Simulation summary

crystal & case & functional & remark & result \\
\hline
amorphous In-Ga-Zn oxide (In:Ga:Zn = 1:3:6) & Ga atom (bonded to 5 O; 3.02 Å from the defect) at an O vacancy holding two H (charge 0; as two H on metals; the missing O was bonded to 3 In and 1 Zn; nearest metals Zn at 2.3 Å, In at 2.3 Å, In at 2.4 Å, In at 2.5 Å and In at 3.0 Å) & LAK on r²SCAN geometries & such values missed their lab check; a learned potential made the glass & nuclear quadrupole coupling constant C_Q of ⁷¹Ga -18.8 MHz \\
amorphous Ga-Zn-O with Ga:Zn = 1:2 & Ga atom (neighbours O at 1.80, 1.86 and 1.89 Å; H at 1.61 Å; nearest metal Zn at 2.52 Å; 1.61 Å from the defect) at an O vacancy holding one H (charge +1; as H on metal; the missing O was bonded to 2 Ga and 1 Zn; nearest metals Ga at 2.1 Å, Zn at 2.3 Å, Ga at 2.4 Å, Ga at 3.0 Å and Zn at 3.2 Å) & HSE06 on r²SCAN geometries & such values missed their lab check; a learned potential made the glass; includes a lasting rearrangement of the glass & nuclear quadrupole coupling constant C_Q of ⁷¹Ga 20.3 MHz; EFG asymmetry parameter η 0.69 \\
amorphous In-Ga oxide (In:Ga = 3:1) & Ga atom (bonded to 5 O; 2.49 Å from the defect) at an O vacancy holding one H (charge -1; as H on metal; the missing O was bonded to 3 In and 1 Ga; nearest metals In at 2.1 Å, In at 2.2 Å, Ga at 2.5 Å, In at 2.7 Å and In at 3.6 Å) & HSE06 on r²SCAN geometries & such values missed their lab check; a learned potential made the glass; it may ionize in a larger cell; metals trap two of the electrons, and in HSE06 such forms are almost never as stable as charge +1 & nuclear quadrupole coupling constant C_Q of ⁷¹Ga 38.1 MHz \\
amorphous Ga-Zn-O with Ga:Zn = 5:1 & Ga atom (bonded to 5 O; 2.95 Å from the defect) at an O vacancy with one H 2.9 Å away (charge -1; as H on metal; the missing O was bonded to 3 Ga; the metals nearest to the vacant site are Ga at 1.5 Å, Ga at 1.6 Å, Ga at 2.1 Å, Ga at 3.1 Å and Ga at 3.5 Å) & r²SCAN & such values missed their lab check; a learned potential made the glass; metals trap two of the electrons; the sign means little, as η is near 1 & nuclear quadrupole coupling constant C_Q of ⁷¹Ga -7.3 MHz; EFG asymmetry parameter η 0.94 \\
a-InGaZnO (In:Ga:Zn = 1:4:1) & Ga atom (bonded to 5 O; 3.65 Å from the defect) at interstitial H (charge -1; as a hydroxyl; nearest metals Ga at 2.4 Å, Ga at 2.5 Å, In at 2.5 Å, Ga at 3.3 Å and Ga at 3.5 Å) & HSE06 on r²SCAN geometries & such values missed their lab check; a learned potential made the glass; the structure isn't a minimum in HSE06; metals trap two of the electrons, and in HSE06 such forms are almost never as stable as charge +1; includes a lasting rearrangement of the glass & nuclear quadrupole coupling constant C_Q of ⁷¹Ga 15.1 MHz \\
am-Ga$_{2}$O$_{3}$ & Ga atom (bonded to 4 O at 1.82 to 1.86 Å) (the lower in coupling of 2 such), undefected host, quenched structure no. 6 & HSE06 on r²SCAN geometries & such values missed their lab check; a learned potential made the glass & nuclear quadrupole coupling constant C_Q of ⁷¹Ga -12.1 MHz \\
a-InGaZnO (In:Ga:Zn = 1:3:2) & Ga atom (bonded to 4 O at 1.82 to 2.00 Å), undefected host, quenched structure no. 6 & r²SCAN & such values missed their lab check; a learned potential made the glass & nuclear quadrupole coupling constant C_Q of ⁷¹Ga 26.2 MHz; EFG asymmetry parameter η 0.46 \\
amorphous In-Ga oxide (In:Ga = 1:5) & Ga atom (bonded to 4 O; 3.34 Å from the defect) at an O vacancy (charge 0; the missing O was bonded to 1 In and 2 Ga; nearest metals Ga at 1.3 Å, Ga at 1.4 Å, In at 2.6 Å, Ga at 3.3 Å and In at 3.7 Å) & HSE06 on r²SCAN geometries & such values missed their lab check; a learned potential made the glass & nuclear quadrupole coupling constant C_Q of ⁷¹Ga -17.9 MHz \\